HSE gives FMgO₄PSr (C2/c, monoclinic) a formation enthalpy of -3.1 eV atom⁻¹.
HSE predicts that the Mo-Rh compound MoRh₂ (P6₃/mmc, hexagonal) has a formation enthalpy of -0.1 eV atom⁻¹.